First-principles data

HSE06 gives near-interface N_O after H addition in a stack of amorphous Al₂O₃ on (001)-oriented bixbyite In₂O₃ (in bixbyite In₂O₃, 7.2 Å from interface 1) (remark: one site in one model; includes a wider rearrangement of the stack; the passivant doesn't stay bonded at the defect; an unsure charge correction; not checked against measurements) a binding energy (positive if bound) relative to interstitial H 7.3 Å into the bixbyite In2O3 (Fermi level at the VBM of bixbyite In2O3) of -0.01 eV.